{"formula": "freestanding (001)-oriented HfO2 thin film 12 cation layers thick, cut from the ferroelectric orthorhombic Pca2_1 phase", "case": "polar axis c, 1×2 cell, with 1 × (O²⁻ added on the positive face and O²⁻ taken off on the negative face) per 52 Å² cell", "xc": "r2SCAN+rVV10", "remark": "not checked against measurements", "⟨dM–O⟩ for μ_2-O at the negative polar surface [Å]": 1.96, "avg. O Bader charge (bound to 2 cations, negative polar face) [e]": -1.23, "⟨dM–O⟩ for μ_3-O at the negative polar surface [Å]": 2.14, "avg. O Bader charge (bound to 3 cations, negative polar face) [e]": -1.34}
{"formula": "a free-standing (111) film of 5 cation layers cut from non-polar orthorhombic (Pbcn) ZrO2", "case": "indexed on a 5.0 × 5.6 × 5.2 Å cell, bare", "xc": "r2SCAN+rVV10", "remark": "not checked against measurements; the Pbcn crystal isn't quite a minimum; it may have no barrier to the lower form; only metastable", "mean cation–O bond length for 2-coordinate O at the surface [Å]": 2.00, "average q_Bader of surface O bound to 2 cations [e]": -1.27, "mean cation–O bond length for 3-coordinate O at the surface [Å]": 2.14, "average q_Bader of surface O bound to 3 cations [e]": -1.36}
{"formula": "free-standing Hf0.5Zr0.5O2 slab (parent phase: tetragonal P42/nmc, orientation: (112), cation layers: 8)", "case": "indexed on a 3.6 × 3.6 × 5.2 Å cell, Hf and Zr in alternate planes, at -3% biaxial strain, bare", "xc": "r2SCAN+rVV10", "remark": "not checked against measurements; the film left that phase as it relaxed, and what it became depends on the search", "mean cation–O bond length for 2-coordinate O at the surface [Å]": 2.04, "average q_Bader of surface O bound to 2 cations [e]": -1.23, "mean cation–O bond length for 3-coordinate O at the surface [Å]": 2.13, "average q_Bader of surface O bound to 3 cations [e]": -1.30}